C22H10Cl4N2 (space group P-1) by rVV10 (remark: doubtful) → hole mass (harmonic mean over directions) 2.652 m_e